Computed values

formula  space group  system  theory  result  experiment
Cs2SnO2  #2  -  r2SCAN0  theoretical minimum direct band gap 3.181 eV  -
ScBiO3  #9  uniaxially strained by -0.75% along [001]  B3PW91  theoretical minimum direct band gap 4.275 eV  -
Sc4Se3Te3  R-3m  -0.75% biaxial strain in the (0001) plane  HSE06+D3  theoretical minimum direct band gap 1.896 eV; E(ε) − E(0) 1.114 meV atom⁻¹; average in-plane stress (tensile positive) -0.798 GPa  -
CaSiP2O8  #15  -  HSE  theoretical minimum direct band gap 7.924 eV; median energy of optical transitions 14.57 eV  -
Rb3K2AgSb2  #166  -  LDA  theoretical minimum direct band gap 0.797 eV  -
ordered GaP0.5As0.5  #8  +2% biaxial strain parallel to (010)  LDA  theoretical minimum direct band gap 0.631 eV  GaP0.5As0.5 (alloy, F-43m): smallest direct gap 2.04 eV (polycrystal, 1e+17 carriers per cm³, 300 K, electroreflectance)
InAl3STe5  #8  at 3 GPa  rVV10  theoretical minimum direct band gap 0.497 eV  -
NaMnPO5  #2  [001], [010] shear strain component = +3%  HSE  theoretical minimum direct band gap 2.391 eV; maximum site-projected spin moment 2.750 μ_B  -